{"compound": "SiH2(NHtBu)2 adsorbed on bare Cu2O(111)", "system": "coverage 0.81 × 10¹⁴ cm⁻², molecular state", "method": "ωB97M-V//r2SCAN+rVV10", "remark": "not checked against measurements; at best metastable, as a reacted form is lower in r2SCAN+rVV10", "adsorption energy (negative if bound) [eV]": -2.15}